Computed values

| compound | symmetry | case | theory | formation energy with Fermi level at valence band top (charge +2) [eV] | formation energy with Fermi level at valence band top (charge +1) [eV] | formation energy with Fermi level at valence band top (charge 0) [eV] |
|---|---|---|---|---|---|---|
| ZnSc2S4 | Fd-3m | Zn_S, in the growth that favours it most | r2SCAN with HSE06 band edges | -0.77 | 0.72 | 2.28 |